Compound & Symmetry & Theory & Absorption cross section per unit volume of a small sphere in water from 400 to 700 nm [μm²/μm³] & Absorption cross section per unit volume of a small sphere in water from 700 to 1350 nm [μm²/μm³] \\
\hline
Pt$_4$Cu$_5$Ag & Pmmm & r²SCAN & 18 & 4.6 \\